Calculated properties

When Mo_i in zircon (O4SiZr) is calculated with DD-RSH-CAM, the nearest-neighbor Mo-O distance (charge state 0) is 2.14 Å and the nearest-neighbor Mo-O distance (charge state -2) is 2.12 Å.